Calculated properties

compound & space group & theory & lowest ω$_{opt}$(Γ) (< 0 if imaginary) [cm-1] \\
\hline
RbLi2YCl6 & R-3, no. 148 & SevenNet-l3i5 (machine-learned potential) & 46.94 \\